DFT results

DFT-HSE06 run on Au1 In4 Rh1(101) slab (P4/mmm), 3.7 Å thick film (remark: doubtful) finished: WF = 3.91 eV
HSEsol run on Al1 Pd1 Y4 Zn2(10-10) slab (R-3m), 5.7 Å thick film finished: WF = 3.23 eV
DFT-PBEsol run on Zr2TaGe6 (C222), (001) surface, 20.8 Å film finished: WF = 3.71 eV
vdW-DF3-opt1 run on In1 Mg1 Zn1, (11-20) thin film, approximately 9 Å thick finished: WF = 4.25 eV